According to r2SCAN, orthorhombic CoFeNiO₄ [Imma] has a lattice constant a of 5.754 Å, a lattice constant b of 5.763 Å and a lattice constant c of 8.267 Å.
According to r2SCAN, TaVMo8Si6 [C2] has a lattice constant a of 10.81 Å, a lattice constant b of 9.641 Å and a lattice constant c of 4.889 Å.
At the r2SCAN level, tetragonal Ba₂Ca₂SbBiS [I4mm] shows a lattice constant a of 5.268 Å, a lattice constant c of 18.17 Å, a density of 4.728 g/cm³, a mean distance to the nearest neighbour of 3.028 Å and a shortest distance between two atoms of 2.634 Å.
According to PBEsol, monoclinic Li₂MgZrSe₄ [P2/m] has a lattice constant a of 6.621 Å, a lattice constant b of 3.827 Å, a lattice constant c of 6.679 Å, a density of 4.623 g/cm³, a mean distance to the nearest neighbour of 2.687 Å and a β of the conventional cell of 109.1 °.
According to HSE06, monoclinic AgBO₂ [C2/c] has a lattice constant a of 6.193 Å, a lattice constant b of 8.546 Å, a lattice constant c of 4.043 Å, a density of 4.980 g/cm³, a mean distance to the nearest neighbour of 1.650 Å and a β of the conventional cell of 110.1 °.
According to r2SCAN, the Sn_As defect in rhombohedral BaCu₄As₂ [R3̄m] (1 in 8) has a lattice constant a of 4.208 Å, a lattice constant c of 24.98 Å, a mean distance from the doped site to its 7 nearest neighbours of 2.652 Å and a change in volume per atom of 2.023 %.
According to r2SCAN, the Mn_Ni defect in awaruite (Ni₃Fe) (1 in 24) has a lattice constant a of 3.527 Å, a mean distance from the doped site to its 12 nearest neighbours of 2.526 Å and a change in volume per atom of 1.081 %.
At the r2SCAN level, monoclinic BaMnAs₂O₈ [C2/m] (remark: not the ground state) shows a lattice constant a of 8.115 Å, a lattice constant b of 5.339 Å, a lattice constant c of 7.758 Å, a density of 4.662 g/cm³, a mean distance to the nearest neighbour of 1.789 Å and a β of the conventional cell of 94.95 °.